Calculated properties

## Al1 N1, Si_Al–Zr_Al center, charge +1, spin 1/2, about C1 symmetry, nucleus: Al with 4 N at 1.88 to 1.90 Å, 3.28 Å from the atom with the most spin
DD-PBE0 on HSE06 geometries results
remark: the isotropic part lacks core polarization
isotropic hyperfine parameter a for ²⁷Al: 9.04 MHz
²⁷Al anisotropic hyperfine constant b (A∥ = a + 2b): 1.04 MHz

## corundum (Al₂O₃), Cl_O–Zn_Al center, charge +1, spin 1/2, about C1 symmetry, nucleus: Al with 5 O at 1.78 to 2.03 Å and 1 Cl at 2.25 Å, 2.03 Å from the atom with the most spin
HSE06 results
remark: the isotropic part lacks core polarization
isotropic hyperfine parameter a for ²⁷Al: -10.1 MHz
²⁷Al anisotropic hyperfine constant b (A∥ = a + 2b): 0.85 MHz